crystal & system & method & remark & SOC-induced change in the optical effective mass (undoped host, rigid-band approximation, same electron concentration) [%] \\
\hline
ZnO (hexagonal, P63mc) with 2.78% As occupancy on the Zn site (1.2×10²¹ cm⁻³) & periodic array of neutral dopants, at the undoped r2SCAN lattice, site symmetry m & r2SCAN meta-GGA & the same calculation in HSE06 missed its lab check; another form is close in energy, and other methods may prefer it & 0.0 \\